Calculated properties

BaCuSi (No. 198), (110) slab | GGA-PBEsol | work function 2.17 eV
LaNiIrAs2 (P4/nmm), (100) surface, no spin | r²SCAN | work function 3.90 eV
TaIr8 (I4/mmm), (411) surface | r²SCAN | work function 5.09 eV
VNiB3 (No. 63), (010) slab, non-spin-polarized | GGA-PBEsol | work function 5.21 eV
YNiGa (No. 62), (201) slab, non-spin-polarized | r²SCAN | work function 3.47 eV
Hf5TiC6 (C2/m), (10-1) surface | r²SCAN | work function 4.18 eV
Zr3Ru2OsB3 (No. 51), (211) slab | r²SCAN | work function 4.08 eV
TaNb (P42/mmc), (201) surface | r²SCAN | work function 3.95 eV
B2 LuIr (No. 221), (111) slab | r²SCAN | work function 3.70 eV
CsIr2B2 (No. 139), (101) slab | r2SCAN+rVV10 | work function 3.17 eV
CsThIr4Ge4 (No. 123), (001) slab | r²SCAN | work function 0.94 eV
PdGe2 (Pa-3), (111) surface | r2SCAN+rVV10 | work function 4.71 eV
Ti2Ta2Mo3Si2N10 (No. 160), (0001) slab | r²SCAN | work function 5.72 eV
Y5Ge3 (No. 193), (11-22) slab | r2SCAN+rVV10 | work function 3.33 eV
CaLa3Ga4 (No. 59), (001) slab | r2SCAN+rVV10 | work function 2.84 eV
half-Heusler ZrPdGe, (100) slab | r2SCAN+rVV10 | work function 3.81 eV